Computed values

According to r2SCAN, magnesium hexafluorosilicate [Fm3̄m] has a net spin moment of 0.00 μB per atom. According to LDA, TiCuSi [P4/nmm] has a modulus of rigidity (G) of 92 GPa and a Young modulus of 235 GPa.